{"formula": "the aqueous cleavage of the Si-O bond of SiH3-OSiH3 (a cluster model of hydrogen silsesquioxane) by OH⁻", "case": "3 further explicit waters, etchant at 1 mol/L, associative path", "xc": "ωB97M-V/SMD//B3LYP-D4", "remark": "this method missed its lab check", "relative Gibbs energy of the pre-reactive complex (25 °C, separated reactants as zero) [kJ/mol]": 37.3, "relative Gibbs energy of the intermediate adduct (25 °C, separated reactants taken as zero) [kJ/mol]": 4.8, "G_rel(TS2) at 25 °C (Si–O bond rupture, isolated reactants = 0) [kJ/mol]": 21.6, "relative free energy of the product complex (PC) at 25 °C, with the sum of the isolated reactants set to zero [kJ/mol]": -6.1}
{"formula": "germanium", "sg": "Fd-3m, cubic", "case": "ordered substitutional alloy with Si occupying 1/8 of the Ge sites, neutral Ge7Si cell of symmetry P-43m, in shear on (111) along [11-2], other stresses relaxed", "xc": "r2SCAN", "strain along the plane normal under 21% shear [%]": 0.4, "strain along the plane normal under 24.5% shear [%]": 0.3, "strain along the plane normal under 28% shear [%]": 0.1, "strain along the plane normal under 29.8% shear [%]": 0.1, "strain along the plane normal under 31.5% shear [%]": 0.0, "strain along the plane normal under 33.2% shear [%]": -0.1}